Calculated properties

crystal, system, theory, remark, position of the +1/-1 level above the valence-band top of orthorhombic HfO2 [eV]
interstitial H near the interface of orthorhombic HfO2(100) on amorphous SiO2, "6.1 Å into the orthorhombic HfO2 from interface 2, bonded to 1 O at charge +1, bonded to 2 Hf at charge -1", TASK, one site in one model; its depth differs with its charge; the same calculation in HSE06 missed its lab check, 3.50